We ran PET-OMAD-S+D3(BJ) (machine-learned potential) on AgAu3Al4S2Te6 (P1, No. 1) and found that its elastic Debye temperature is 169.2 K. When PtAu (Pmmn, No. 59) is calculated with DFT-r2SCAN, the elastic Debye temperature is 179.1 K. We ran DFT-PBEsol on Pt4CuGa (C2/m, No. 12) and found that its elastic Debye temperature is 282.1 K. We ran DFT-HSE06 on Cs2CaZn2Se2S2 (C2/m) and found that its elastic Debye temperature is 212.5 K. When Cu2Al2STe3 (C2) is calculated with DFT-r2SCAN, the elastic Debye temperature is 276.8 K. We ran DFT-PBEsol on GaSi3C3N (Pm, No. 6) and found that its elastic Debye temperature is 952.9 K. We ran DFT-PBEsol on Cu2TeSe3 (Cc, No. 9) and found that its elastic Debye temperature is 207.8 K. We ran PET-OMat-S (machine-learned potential) on MgFe3O5 (Cmcm, No. 63) (remark: not the ground state) and found that its elastic Debye temperature is 518.0 K. When RhAgTe4 (P2/m, No. 10) is calculated with DFT-PBEsol, the elastic Debye temperature is 204.0 K. When Pb6SSe5 (C2/m, No. 12) is calculated with MACE-MPA-0 (machine-learned potential), the elastic Debye temperature is 180.4 K. When HfTa2C2 (Immm, No. 71) is calculated with DFT-PBEsol, the elastic Debye temperature is 447.9 K. We ran DFT-PBEsol on Li2MgZnN2 (R3m, No. 160) and found that its elastic Debye temperature is 742.0 K. We ran DFT-r2SCAN on MgP2 (Pna21) and found that its elastic Debye temperature is 408.0 K. When Ta2RuSi2 (C2/m, No. 12) is calculated with DFT-PBEsol, the elastic Debye temperature is 413.9 K. When MgLa3Ce3Sn (P-4m2) is calculated with PET-OMat-S (machine-learned potential), the elastic Debye temperature is 177.8 K. We ran DFT-PBEsol on TiCoSi (P21/m) and found that its elastic Debye temperature is 514.5 K. When Cs2AgCuO4 (Amm2, No. 38) is calculated with DFT-PBEsol, the elastic Debye temperature is 186.8 K. We ran DFT (LDA) on Cs2MgBr4 (I4/mmm, No. 139) and found that its elastic Debye temperature is 143.2 K. We ran DFT (LDA) on BaSr2CaO4 (P4/mmm) and found that its elastic Debye temperature is 434.9 K. We ran PET-OMat-S (machine-learned potential) on Gd3ScCu16Ga4 (P-43m) and found that its elastic Debye temperature is 293.0 K. When La2Hf2O5Se2 (I4/mmm, No. 139) is calculated with DFT-PBEsol, the elastic Debye temperature is 344.7 K. We ran rigid-ion Morse (force field) on Ba2SrSi3O9 (R-3m, No. 166) and found that its elastic Debye temperature is 507.0 K. When Y6CuSe3S2 (C2/m, No. 12) is calculated with DFT-PBEsol, the elastic Debye temperature is 340.3 K. When CaTa2O6 (C2/m) is calculated with DFT-PBEsol, the elastic Debye temperature is 392.5 K. We ran DFT-PBEsol on Ti2Ru5Al3 (P2/m, No. 10) and found that its elastic Debye temperature is 502.5 K. We ran PET-OMat-S (machine-learned potential) on Sc5As3Se3 (Pmm2) and found that its elastic Debye temperature is 129.1 K. We ran DFT-r2SCAN on ZnHg3Se4 (Cm, No. 8) and found that its elastic Debye temperature is 161.3 K. We ran DFT-PBEsol on CsK4H5 (C2/m, No. 12) and found that its elastic Debye temperature is 249.6 K. We ran PET-OMAD-S+D3(BJ) (machine-learned potential) on Cd8Te3Se4S (P3m1, No. 156) and found that its elastic Debye temperature is 162.6 K. When Mg2LaPt2 (Fmmm, No. 69) is calculated with DFT-PBEsol, the elastic Debye temperature is 193.3 K. We ran SevenNet-0 (machine-learned potential) on Sr4CaBi2O2 (P4/mmm) and found that its elastic Debye temperature is 192.7 K. We ran DFT-PBEsol on MoNiP (Pnma) and found that its elastic Debye temperature is 460.7 K.